Calculated properties

At the r2SCAN+rVV10 with HSE06 band edges level, the Ti3C2Cl2/1L-MoSi2N4 junction (remark: this method failed a lab check: a barrier's change between two contacts, against spectra) shows a φBn of 1.24 eV and a φBp of 1.137 eV.

At the r2SCAN+rVV10 level, Ag(111) on Ga2O3(11−20) (corundum structure) shows an interfacial spacing d of 2.22 Å.